At the dielectric-dependent range-separated hybrid r2SCAN level, an interstitial atom of Si sitting inside the free-standing MoSi2N4 monolayer (remark: the same atoms are lower as another defect; a charge is only barely stable; such values missed their lab check) shows a charge-state transition level (-/0) referenced to the VBM of 2.73 eV, a charge-state transition level (-/0) under the CBM of 0.12 eV and a (0/-1) charge transition level relative to the vacuum level of -3.30 eV.
At the BEEF-vdW on rescaled rev-vdW-DF2 geometries level, Al-terminated Al3Ti(110) with subsurface interstitial Si (1.4 silicon atoms per nm², in the most stable of the sites lying 2.15 to 5 Å under the surface) (remark: the same calculation in rev-vdW-DF2 missed its lab check on pure metals; metastable, as a structure with a displaced host atom lies over 1 eV lower; reference state: metastable, as a structure with a displaced host atom lies lower) shows a ΔE vs. Si(ads) of 1.44 eV.
According to r2SCAN+rVV10, polar orthorhombic (Pca21) HfO2 with Sr on 3.12% of the cation sites and Mo on 3.12% of the cation sites (stress-free, one quasi-random Hf30SrMoO64 cell, single domain, axis 1 the long one and 3 along the polarization as counted from fluorite) (remark: not checked against measurements) has a piezoelectric charge constant d33 of -2.2 pm/V, a piezoelectric charge constant d31 of -4.9 pm/V, a piezoelectric charge constant d32 of -1.7 pm/V, a piezoelectric charge constant d15 of -3.2 pm/V, a piezoelectric charge constant d24 of 7.6 pm/V and a d33,f with in-plane substrate clamping, along c of -4.09 pm/V.
At the r2SCAN+rVV10 level, the band of the Si-H stretch of SiH bonded to three Si (the lower in wavenumber of 2 such; one mode per cell) at the reacting site after the step Si-H* + Mo(NtBu)2(NMe2)2 → Si-Mo(NtBu)2(NMe2)* + HNMe2 on H-terminated Si(100)-(2×1) (one H per dimer atom) (cell area 1.2 nm²) (remark: the product may have lower forms) shows a ⟨d⟩ of the stretching bonds of 1.496 Å and a Cartesian spring constant between the bonded atoms along the internuclear axis of 15.7 eV/Å².
At the ωB97M-V//r2SCAN+rVV10 level, the etch step (*Ge)3GeF + MeOH(g) → (*Ge)3Ge(OCH3) + HF(g) (MeOH replacing F) on Ge(111) terminated with one F per outermost Ge atom (1.25 nm² surface cell) (remark: r2SCAN+rVV10 missed its lab check on barriers) shows a barrier height measured from the adsorbed state of 0.49 eV, a TS energy relative to separated reactants of -0.21 eV, a reverse activation barrier relative to the adsorbed products of 0.33 eV and a highest overall barrier between any state and a later state, with the desorption step counted of 0.63 eV.
According to DFT-PBEsol, the band of the Si-O stretch of OH bonded to Si (the higher in wavenumber of 2 such; 3 modes per cell) at the reacting site after the step O-SiMe3* + Sn(NMe2)4 → O-Sn(NMe2)3* + SiMe3(NMe2) (earlier: SiMe3(NMe2) binds at O-H and loses NMe2 as HNMe2) on α-cristobalite SiO2(101) slab bearing 4.9 single silanols (≡Si-OH) per square nanometer of surface (cell area 1.6 nm²) (remark: the product may have lower forms) has a ⟨d⟩ of the stretching bonds of 1.619 Å.
At the optB88-vdW//rev-vdW-DF2 level, the reaction Co(acac)3* → Co(CH3C(O)CHC(CH2)O)(acac)2* + H* on Co/Si-terminated CoSi(100) precovered with 1.3 acac per nm² (1.56 nm² cell, acac: acetylacetonate) (remark: the same calculation in rev-vdW-DF2 missed its lab check on clean surfaces' barriers; any barrier to entering the layer is left out) shows an apparent activation energy relative to the gas-phase reactant of -0.35 eV.
At the r2SCAN ΔSCF on r2SCAN+rVV10 geometries level, a C atom (in a molecule with no bond to the surface; bonded to 2 H, C and Al; one of 3 alike) of intact adsorbed AlEt3 on Ru(0001), with a full layer of H in fcc hollows (coverage 0.99 per nm²) (remark: not checked against measurements) shows a core-level C 1s binding-energy shift (relative to C bonded to 2 H, C and Al in gaseous AlEt3, after adding the adsorbate-free surface's work function) of -1.57 eV, an initial-state part of the C 1s shift (relative to C bonded to 2 H, C and Al in gaseous AlEt3, after adding the adsorbate-free surface's work function) of 0.00 eV and a final-state (screening) part of the C 1s shift (relative to C bonded to 2 H, C and Al in gaseous AlEt3, after adding the adsorbate-free surface's work function) of -1.57 eV.
At the r2SCAN ΔSCF on r2SCAN+rVV10 geometries level, an N atom (in C9H17N2Zr; bonded to 2 C and Zr, and to Zn of the surface; one of 2 alike) of reacted ZrCp(NMe2)3 (split into C9H17N2Zr (on O and Zn) and C2H6N (on Ga)) on clean a-InGaZnO4 slab (surface coverage 0.86 nm⁻²) (remark: not checked against measurements; one small patch, and a learned potential made the glass; other products may be lower) shows a nitrogen 1s core-level binding-energy shift relative to gas-phase CpZr(NMe2)3 N bonded to 2 C and Zr, averaged over 3 atoms of 1.83 eV, an initial-state part of the N 1s shift (relative to N bonded to 2 C and Zr in gaseous ZrCp(NMe2)3, a mean over 3 such atoms) of 2.84 eV and a final-state (screening) part of the N 1s shift (relative to N bonded to 2 C and Zr in gaseous ZrCp(NMe2)3, a mean over 3 such atoms) of -1.01 eV.
According to DFT (r2SCAN), TaAl3 (I4/mmm, no. 139) (D0₂₂ lattice under equibiaxial tension in (100), out-of-plane stress relaxed) has a bond distance r_Ta–Al (bond with the largest elongation, ε_biaxial = 0%) of 2.861 Å, a bond distance r_Ta–Al (bond with the largest elongation, ε_biaxial = 0.8%) of 2.884 Å, a bond distance r_Ta–Al (bond with the largest elongation, ε_biaxial = 2%) of 2.920 Å, a bond distance r_Ta–Al (bond with the largest elongation, ε_biaxial = 4%) of 2.982 Å, a bond distance r_Ta–Al (bond with the largest elongation, ε_biaxial = 6%) of 3.046 Å and a bond distance r_Ta–Al (bond with the largest elongation, ε_biaxial = 8%) of 3.112 Å.
At the LAK ΔSCF on r2SCAN geometries level, an O atom (bonded to 3 Hf at 2.01 to 2.12 Å; 2.4 Å from the defect's centre; 3.2 Å into the monoclinic HfO2(001) from the electrode's outer plane) at interstitial H (0.9 Å outside the electrode's outer plane) in a stack of m-phase HfO2(001) film between TiN(111) contacts (remark: atoms' shifts narrowly missed their lab check; one small model of the interface; the shift's zero is unsure by a few tenths of an eV) shows an O 1s BE shift (zero at the mean line of defect-free monoclinic HfO2(001), 3–5.5 Å from the metal) of -0.20 eV.
According to r2SCAN-D4/SMD//B3LYP-D4 with no outer waters, the electrode reaction [As(C6H4O2)(OH)4]⁻ + 2 H⁺ + 2 e⁻ = [AsO(C6H4O2)]⁻ + 3 H2O in water (ligand, in any protonation state: catecholate) (remark: the same calculation in ωB97M-V/SMD missed its lab check; the method's mean absolute error on like measurements is 0.26 V) has a standard reduction potential vs. SHE of 0.34 V.
At the r2SCAN+rVV10 with HSE06 band edges level, Cl at the Se position (ClSe) in MgZnSe2 (P-4m2, no. 115) (ordered alloy, under the most favorable growth conditions for the defect, Δμ_Cl = -2.7 eV and Δμ_Se = -1.66 eV relative to the elemental phases) (remark: not checked against measurements) shows a formation energy at the VBM for charge state +1 of -1.02 eV, a formation energy at the VBM for charge state -1 of 5.04 eV and a midgap formation energy of 0.45 eV.
At the PW6B95-D3(BJ)//ωB97X-D3(BJ) level, the gas-phase ligand exchange Pt(acac)2 + SiH(CH3)3 → PtH(acac) + Si(CH3)3(OC(CH3)(CHC(CH3)(O))) (acac: acetylacetonate) (remark: not checked against measurements; a run didn't converge) shows a TS enthalpy at 298 K relative to separated reactants (singlet pathway, step 2 of 2) of 50.2 kJ mol⁻¹.
According to DFT (r2SCAN), a Si vacancy near the heterointerface of Si0.5Ge0.5 coherently grown on Si(001) (Δz = 4.8 Å into Si from interface 1, site with coordination 4 (all Si)) (remark: one site in one model; a nearby site is lower; a lower state of another sort isn't counted; the same calculation in HSE06 missed its lab check) has a defect effective U parameter centered on charge state +1 of 0.09 eV.
At the PBEsol on HSE06 geometries level, Zn on Ga's site next to a vacancy of P in zinc-blende GaP (F-43m) (charge +1, spin 1/2, about C3v symmetry, nucleus: P with 4 Ga at 2.36 Å, 5.79 Å from the atom with the most spin, mean of 6 alike) (remark: this charge is never the stable one) shows a Voronoi spin population of the atom of 0.005 electrons.